HfSiO4 glass, one He atom, deepest energy well in a single cell, centered 2.7 Å from the closest atom of the undisturbed matrix, with a closest contact of 2.72 Å between He and O by r2SCAN+rVV10 (remark: not checked against measurements; a learned potential made the glass) => binding energy of the dissolved species in the host (free gas as zero, negative if bound) -0.03 eV, zero-point vibrational energy (ZPVE) correction to the solution energy 0.02 eV
rhenium (P63/mmc), H interstitial defect, lowest-energy site, H coordinated by 6 Re, relative to gas-phase H2 by RPBE on rescaled r2SCAN geometries => heat of solution without zero-point correction 0.29 eV, ZPE-corrected solution energy (ZPE from r2SCAN) 0.33 eV
TiAlN2 (I41/amd), substitutional Mo impurity at the Ti site, alloy with ordered site occupancies by RPBE on r2SCAN geometries (remark: not checked against measurements) => defect formation energy of dissolved Mo, chemical potentials fixed by bulk Mo and bulk Ti 2.64 eV
interstitial Cu in PSG, P/Si = 0.125, charge state +2, E_F at midgap, averaged over the lowest-energy site of each cell by DD-PBE0 on r2SCAN geometries (remark: not checked against measurements; the glass is a bond-switching model) => solution energy referenced to the isolated Cu atom -0.88 eV
pentatitanium trisilicide (P63/mcm), substitutional Li impurity at the Si site, rich conditions defined by equilibrium with the elemental solids or by vacancy formation energies falling to zero, other intermetallic or compound phases disregarded by RPBE on r2SCAN geometries (remark: not checked against measurements) => solution energy of Li under Ti-rich conditions, relative to bulk Li 1.32 eV, solution energy of Li under Si-rich conditions, relative to bulk Li 3.32 eV
BPSG with an atomic ratio B:P:Si = 3:2:14 (modeled as Si28B6P4O75), one HF molecule, deepest energy well in a single cell, centered 2.58 Å from the closest atom of the undisturbed matrix, with a closest contact of 1.56 Å between H and O by r2SCAN on r2SCAN+rVV10 geometries (remark: not checked against measurements; the glass is a bond-switching model; for the intact gas, which may also react with the glass) => binding energy of the dissolved species in the host (free gas as zero, negative if bound) -0.75 eV
W interstitial in a-Ru50Zr50, initial guess: largest voids, structure relaxed, mean across sites by RPBE on r2SCAN geometries (remark: not checked against measurements; a learned potential made the glass) => insertion energy relative to bulk W 1.21 eV
fluorine-doped silicate glass (SiOF) with 7 at% F (Si36F8O68 supercell), one triplet O2 molecule, deepest energy well in a single cell, centered 3.02 Å from the closest atom of the undisturbed matrix, with a closest contact of 2.91 Å between O and F by r2SCAN+rVV10 (remark: not checked against measurements; the glass is a bond-switching model; the search can miss sites where the gas takes an electron or reacts) => binding energy of the dissolved species in the host (free gas as zero, negative if bound) -0.32 eV, zero-point vibrational energy (ZPVE) correction to the solution energy 0.02 eV